Calculated properties

| Compound | Space group | Case | Functional | Work function [eV] |
|---|---|---|---|---|
| (100) PdNiSi₂ surface | Pmn2₁, #31 | 5.1-Å-thick slab | DFT (PBEsol) | 4.59 |